Computed values

KInBr₂ (space group Cmcm) by r2SCAN+rVV10 → mass density 3.92 g/cm3, energy relative to the most stable decomposition products 25 meV per atom, cohesive energy Ec 2.97 eV per atom
Tl2AgCuF6 (space group Fm-3m) by HSE06 → mass density 7.16 g/cm3